HSE06 run on OsSbS (space group P21/c, no. 14) finished: computed smallest direct gap = 2.069 eV [experiment: band gap 1.2 eV (thermal gap, from data above 700 K, resistivity vs temperature)]